* the third transition state in the aqueous cleavage of the Si-Ge bond of Si(GeH3)(OH)2-GeH3 (a cluster model of SiGe) by water, 6 further explicit waters, in pure water, associative path; at this point: H transfer: B3LYP-D4/C-PCM Si-Ge distance (bond to the leaving group) 4.693 Å, magnitude of the imaginary frequency 639 cm-1